transition-state theory on optB88-vdW//r2SCAN+rVV10 run on amorphous SiO2 with 4.1 OH/nm², MoCl5 adsorbed on a full inhibitor layer of (tert-butyl)(dimethylamino)dimethylsilane (bound by SiMe2(tBu)(NMe2) + H* → SiC6H15* + C2H7N; 2.1 per nm²), A = 1.45 nm² per cell (remark: not checked against measurements; one patch of a glass that a learned potential made; the slab has a lower form; with estimated vibrations) finished: molecular desorption activation energy from the local Arrhenius slope at 400 °C = 0.81 eV, log10 of the molecular desorption rate constant in s⁻¹ at 250 °C = 8.7, log10 of the molecular desorption rate constant in s⁻¹ at 400 °C = 10.5, log10 of the molecular desorption rate constant in s⁻¹ at 550 °C = 11.6